lutetium vanadium iron silicide (LuV4Fe2Si6) (#71) by PBE → maximum spin magnetic moment on a single atom 1.440 μ_B
LuGa3O6 (Cm), -1.2% biaxial strain in the (010) plane by PBE+D3(BJ) → calculated band gap Eg 2.12 eV
strontium titanium molybdenum oxide (Sr2TiMoO6) (#87), ε_[100] = -3%, uniaxial by PBE → unit cell dimension c 8.007 Å, D_calc 5.576 g/cc, average nearest-neighbour interatomic distance 2.123 Å, distance from strontium to the closest atom in its first coordination shell 2.710 Å, maximum distance from Sr to its first-shell neighbors 2.905 Å, average lateral strain 0.842 %
intermetallic AgNiPdSn (#38) by PET-OMat-S (machine-learned potential) → cell volume per atom 16.2 Å3/atom
Ni3Pd3Sb2 (I-4m2) by PBEsol → D_calc 10.74 g/cc, average nearest-neighbour interatomic distance 2.654 Å, unit-cell edge length a 3.860 Å, unit cell dimension c 15.34 Å, average Ni-site bond length (12 nearest neighbors) 2.714 Å
AlIn5As6 (Cm) by PBE+D3(BJ) → cell volume per atom 27.7 Å3/atom
MoSi7C8 (#160), ε_[0001] = +1%, uniaxial by r2SCAN → unit-cell edge length a 3.084 Å, unit cell dimension c 62.55 Å, D_calc 3.758 g/cc, average nearest-neighbour interatomic distance 1.897 Å, distance from molybdenum to the closest atom in its first coordination shell 2.014 Å, maximum distance from Mo to its first-shell neighbors 2.130 Å
SiGe7 (#8), P = 4 GPa by Tersoff (force field) → cell volume per atom 21.3 Å3/atom